{"compound": "diamond cubic Si", "system": "lattice vacancy adjacent to O at an interstitial site, charge +1, spin 1/2, about C2v symmetry, nucleus: Si with 4 Si at 2.36 Å, 5.74 Å from the atom with the most spin, mean of 4 alike", "method": "r2SCAN on HSE06 geometries", "net spin on the atom (in its Voronoi cell) [electrons]": 0.013}